DFT results

Measurements on Sr3AlSb3 (Cmce) find a band gap of 0.7 eV. When orthorhombic Sr₃AlSb₃ (Cmce) is calculated with G0W0 from r2SCAN, the calculated band gap by G0W0 to which the spectrum is moved is 1.35 eV and the calculated band gap by G0W0 is 1.35 eV.
We ran G0W0 from r2SCAN on cubic Mg₃ZnTe₄ (P-43m) and found that its calculated band gap by G0W0 to which the spectrum is moved is 3.49 eV and its calculated band gap by G0W0 is 3.49 eV.